Calculated properties

## PdCd [Pm-3m], on the lattice of PdIn
DFT (r2SCAN) results
density of states within about 0.2 eV of the Fermi energy: 0.390 states/eV per atom

## MgSc2Zn [P4mm, no. 99]
HSEsol+SOC results
computed bandgap energy: 0.00 eV